Computed values

formula; method; remark; result
RuP₂(010)/CuInS₂(103) junction; r²SCAN+rVV10; -; "ideal work of separation (W_sep) 1.16 J m-2; closest atomic contact across the interface 2.18 angstrom; interfacial dipole -0.301 eV"
Au(111)/ThS₂(001) junction; r²SCAN+rVV10; this method failed a lab check: work of separation; ideal work of separation (W_sep) 1.06 J m-2
P63/mcm Ti5Si3(0001) on Fm-3m Al(111); r²SCAN+rVV10; -; "ideal work of separation (W_sep) 2.96 J m-2; closest atomic contact across the interface 2.52 angstrom; CPD -0.874 eV"
Ta₅Ge₃(110)/c-BN(110) junction; r²SCAN+rVV10; this method failed a lab check: work of separation; ideal work of separation (W_sep) 2.39 J m-2
LuPd(110)/Ba₂HfS₄(001) junction; r²SCAN+rVV10; this method failed a lab check: work of separation; ideal work of separation (W_sep) 1.44 J m-2
Tc(0001)/Al₂Ge₂O₇(110) junction, lattice match 2; r²SCAN+rVV10; this method failed a lab check: work of separation; ideal work of separation (W_sep) 1.62 J m-2
NaCl(100)/TaON(111) junction; r²SCAN+rVV10; -; "ideal work of separation (W_sep) 0.430 J m-2; closest atomic contact across the interface 2.34 angstrom; interfacial dipole -0.941 eV"
fluorite-type SrF₂(110) with an Al(111) overlayer; r²SCAN+rVV10; this method failed a lab check: a work of adhesion's change between two substrates; "separation work 0.540 J m-2; min(W_sep, 2γ_metal) 0.542 J m-2; contact angle 118 deg"
LaOF(001)/ZnRh₂O₄(100) junction; r²SCAN+rVV10; -; "ideal work of separation (W_sep) 1.88 J m-2; closest atomic contact across the interface 2.03 angstrom; interfacial dipole 0.115 eV"
Ti₃SiC₂(0001)/ThN(100) junction; r²SCAN+rVV10; -; "ideal work of separation (W_sep) 3.00 J m-2; closest atomic contact across the interface 3.08 angstrom; CPD 2.70 eV"
I4/mmm CaO2(001) on P63mc ZnO(10-10); r²SCAN+rVV10; -; "ideal work of separation (W_sep) 0.883 J m-2; closest atomic contact across the interface 2.36 angstrom; interfacial dipole -0.708 eV"
MgO(100)/Li₃PO₄(101) junction; r²SCAN+rVV10; -; "ideal work of separation (W_sep) 0.769 J m-2; closest atomic contact across the interface 1.93 angstrom; interfacial dipole -0.0737 eV"
Fm-3m RbBr(100) on I41/a HfGeO4(001); r²SCAN+rVV10; -; "ideal work of separation (W_sep) 0.361 J m-2; closest atomic contact across the interface 3.00 angstrom; interfacial dipole -1.25 eV"
TiO₂(100) (P4₂/mnm)/MgTe₂O₅(010) junction, lattice match 2; r²SCAN+rVV10; -; "ideal work of separation (W_sep) 0.448 J m-2; closest atomic contact across the interface 1.99 angstrom; interfacial dipole 0.572 eV"
PdHg(101)/Mg(101̄1) junction, lattice match 4; r²SCAN+rVV10; -; "ideal work of separation (W_sep) 2.17 J m-2; closest atomic contact across the interface 2.59 angstrom; CPD 0.895 eV"
FeCo(110)/BaS₃(100) junction; r²SCAN+rVV10; this method failed a lab check: work of separation; ideal work of separation (W_sep) 2.53 J m-2